Computed values

DFT-r2SCAN predicts that CoSbTe (Pmn2₁) has an average atomic basin volume of cobalt from Bader analysis of 13.0 Å^3, an average atomic basin volume of antimony from Bader analysis of 23.7 Å^3 and an average atomic basin volume of tellurium from Bader analysis of 26.1 Å^3.
r2SCAN+rVV10 predicts that C₇H₁₇Cl₂F₃N₂O₄Pt (P1̄) has an average atomic basin volume of nitrogen from Bader analysis of 9.5 Å^3, an average atomic basin volume of hydrogen from Bader analysis of 5.0 Å^3, an average atomic basin volume of platinum from Bader analysis of 13.3 Å^3, an average atomic basin volume of carbon from Bader analysis of 7.0 Å^3, an average atomic basin volume of oxygen from Bader analysis of 15.1 Å^3 and an average atomic basin volume of chlorine from Bader analysis of 30.8 Å^3.
r2SCAN+rVV10 predicts that Eu₂GeSe₄ (P2₁) has an average atomic basin volume of europium from Bader analysis of 20.9 Å^3, an average atomic basin volume of germanium from Bader analysis of 14.9 Å^3 and an average atomic basin volume of selenium from Bader analysis of 33.5 Å^3.
DFT-r2SCAN predicts that Cu₆ScY₅ (Immm) has an average atomic basin volume of yttrium from Bader analysis of 16.6 Å^3, an average atomic basin volume of scandium from Bader analysis of 12.2 Å^3 and an average atomic basin volume of copper from Bader analysis of 24.3 Å^3.
DFT-r2SCAN gives SnNiAgS₄ (Imma) an average atomic basin volume of silver from Bader analysis of 21.3 Å^3, an average atomic basin volume of nickel from Bader analysis of 10.1 Å^3, an average atomic basin volume of tin from Bader analysis of 14.9 Å^3 and an average atomic basin volume of sulfur from Bader analysis of 23.0 Å^3.
DFT-r2SCAN predicts that DyPtGe (Pnma) has an average atomic basin volume of dysprosium from Bader analysis of 15.7 Å^3, an average atomic basin volume of platinum from Bader analysis of 24.4 Å^3 and an average atomic basin volume of germanium from Bader analysis of 17.6 Å^3.
r2SCAN+U gives V₂MgO₅ (Cmcm) an average atomic basin volume of magnesium from Bader analysis of 4.9 Å^3, an average atomic basin volume of vanadium from Bader analysis of 8.0 Å^3 and an average atomic basin volume of oxygen from Bader analysis of 15.9 Å^3.
DFT-r2SCAN gives In₄Mg₇Ca₃ (C2/m) an average atomic basin volume of calcium from Bader analysis of 16.6 Å^3, an average atomic basin volume of magnesium from Bader analysis of 12.7 Å^3 and an average atomic basin volume of indium from Bader analysis of 56.4 Å^3.
r2SCAN+rVV10 predicts that TiHf₂Se₆ (C2/m) has an average atomic basin volume of hafnium from Bader analysis of 12.9 Å^3, an average atomic basin volume of titanium from Bader analysis of 9.7 Å^3 and an average atomic basin volume of selenium from Bader analysis of 31.4 Å^3.
DFT-r2SCAN predicts that Pd₂Sc₅ (Cccm) has an average atomic basin volume of scandium from Bader analysis of 14.8 Å^3 and an average atomic basin volume of palladium from Bader analysis of 35.9 Å^3.
DFT-r2SCAN gives AlCu₂SrSe₄ (I4̄2m) an average atomic basin volume of strontium from Bader analysis of 18.9 Å^3, an average atomic basin volume of copper from Bader analysis of 16.1 Å^3, an average atomic basin volume of aluminum from Bader analysis of 6.0 Å^3 and an average atomic basin volume of selenium from Bader analysis of 31.2 Å^3.
r2SCAN+rVV10 gives C₂₁H₁₆N₂ (P1̄) an average atomic basin volume of carbon from Bader analysis of 10.6 Å^3, an average atomic basin volume of hydrogen from Bader analysis of 6.4 Å^3 and an average atomic basin volume of nitrogen from Bader analysis of 18.2 Å^3.
r2SCAN+rVV10 predicts that Sr8P5 (C2/m) has an average atomic basin volume of strontium from Bader analysis of 27.2 Å^3 and an average atomic basin volume of phosphorus from Bader analysis of 53.9 Å^3.
DFT-r2SCAN predicts that CuIr₉V₂ (P4/mmm) has an average atomic basin volume of vanadium from Bader analysis of 8.3 Å^3, an average atomic basin volume of iridium from Bader analysis of 15.5 Å^3 and an average atomic basin volume of copper from Bader analysis of 9.8 Å^3.
DFT-r2SCAN gives Sn₂Mg₂CaBa (P3̄m1) an average atomic basin volume of barium from Bader analysis of 31.7 Å^3, an average atomic basin volume of calcium from Bader analysis of 15.5 Å^3, an average atomic basin volume of magnesium from Bader analysis of 9.6 Å^3 and an average atomic basin volume of tin from Bader analysis of 57.6 Å^3.
DFT-r2SCAN gives LaNpO4(OH)2 (P-1) an average atomic basin volume of lanthanum from Bader analysis of 19.4 Å^3, an average atomic basin volume of neptunium from Bader analysis of 13.5 Å^3, an average atomic basin volume of oxygen from Bader analysis of 15.9 Å^3 and an average atomic basin volume of hydrogen from Bader analysis of 2.2 Å^3.
DFT-r2SCAN gives LiFr₂F₃ (C2/m) an average atomic basin volume of francium from Bader analysis of 38.1 Å^3, an average atomic basin volume of lithium from Bader analysis of 3.0 Å^3 and an average atomic basin volume of fluorine from Bader analysis of 17.7 Å^3.
DFT-r2SCAN predicts that AgRhSc₆ (I4/mmm) has an average atomic basin volume of scandium from Bader analysis of 18.3 Å^3, an average atomic basin volume of rhodium from Bader analysis of 31.7 Å^3 and an average atomic basin volume of silver from Bader analysis of 28.2 Å^3.
r2SCAN+rVV10 predicts that SbOBr (C2/m) has an average atomic basin volume of antimony from Bader analysis of 21.4 Å^3, an average atomic basin volume of oxygen from Bader analysis of 14.1 Å^3 and an average atomic basin volume of bromine from Bader analysis of 35.2 Å^3.
r2SCAN+rVV10 gives In₅RbI₆ (C2/m) an average atomic basin volume of rubidium from Bader analysis of 29.4 Å^3, an average atomic basin volume of indium from Bader analysis of 32.8 Å^3 and an average atomic basin volume of iodine from Bader analysis of 52.0 Å^3.
r2SCAN+rVV10 predicts that In₂Li₂SiSe₆ (Cc) has an average atomic basin volume of lithium from Bader analysis of 4.1 Å^3, an average atomic basin volume of indium from Bader analysis of 19.8 Å^3, an average atomic basin volume of silicon from Bader analysis of 7.6 Å^3 and an average atomic basin volume of selenium from Bader analysis of 36.9 Å^3.
r2SCAN+rVV10 gives C₉H₆O₄Zn (P2₁/c) an average atomic basin volume of zinc from Bader analysis of 10.6 Å^3, an average atomic basin volume of hydrogen from Bader analysis of 6.3 Å^3, an average atomic basin volume of carbon from Bader analysis of 9.1 Å^3 and an average atomic basin volume of oxygen from Bader analysis of 15.2 Å^3.
r2SCAN+rVV10 gives AuGe₂Se₂ (C2/m) an average atomic basin volume of gold from Bader analysis of 23.1 Å^3, an average atomic basin volume of germanium from Bader analysis of 16.2 Å^3 and an average atomic basin volume of selenium from Bader analysis of 29.3 Å^3.
r2SCAN+rVV10 gives CaGeS₂ (P2₁/m) an average atomic basin volume of calcium from Bader analysis of 13.1 Å^3, an average atomic basin volume of germanium from Bader analysis of 18.2 Å^3 and an average atomic basin volume of sulfur from Bader analysis of 28.2 Å^3.
r2SCAN+rVV10 gives Nb2PSe10 (P21212) an average atomic basin volume of niobium from Bader analysis of 13.4 Å^3, an average atomic basin volume of phosphorus from Bader analysis of 14.7 Å^3 and an average atomic basin volume of selenium from Bader analysis of 30.1 Å^3.
r2SCAN+rVV10 gives SnTlBrF₂ (P2₁/m) an average atomic basin volume of thallium from Bader analysis of 28.7 Å^3, an average atomic basin volume of tin from Bader analysis of 24.3 Å^3, an average atomic basin volume of bromine from Bader analysis of 37.2 Å^3 and an average atomic basin volume of fluorine from Bader analysis of 14.7 Å^3.
r2SCAN+rVV10 gives RbK2TeF (P4/mmm) an average atomic basin volume of rubidium from Bader analysis of 26.9 Å^3, an average atomic basin volume of potassium from Bader analysis of 21.9 Å^3, an average atomic basin volume of tellurium from Bader analysis of 62.5 Å^3 and an average atomic basin volume of fluorine from Bader analysis of 16.5 Å^3.
DFT-r2SCAN gives WCaBa₂O₆ (R3̄) an average atomic basin volume of barium from Bader analysis of 22.9 Å^3, an average atomic basin volume of calcium from Bader analysis of 10.9 Å^3, an average atomic basin volume of tungsten from Bader analysis of 8.4 Å^3 and an average atomic basin volume of oxygen from Bader analysis of 13.9 Å^3.
DFT-r2SCAN gives CsCl-type BeTi an average atomic basin volume of titanium from Bader analysis of 11.8 Å^3 and an average atomic basin volume of beryllium from Bader analysis of 13.3 Å^3.
r2SCAN+rVV10 predicts that LiTl3Pa2Se6 (C2/m) has an average atomic basin volume of lithium from Bader analysis of 4.3 Å^3, an average atomic basin volume of thallium from Bader analysis of 30.8 Å^3, an average atomic basin volume of protactinium from Bader analysis of 21.7 Å^3 and an average atomic basin volume of selenium from Bader analysis of 34.4 Å^3.
r2SCAN+U gives Cr₂FePbF₈ (P1̄) an average atomic basin volume of lead from Bader analysis of 21.5 Å^3, an average atomic basin volume of iron from Bader analysis of 9.9 Å^3, an average atomic basin volume of chromium from Bader analysis of 12.2 Å^3 and an average atomic basin volume of fluorine from Bader analysis of 14.0 Å^3.
r2SCAN+rVV10 gives cubic As₄O₆ an average atomic basin volume of arsenic from Bader analysis of 18.9 Å^3 and an average atomic basin volume of oxygen from Bader analysis of 13.8 Å^3.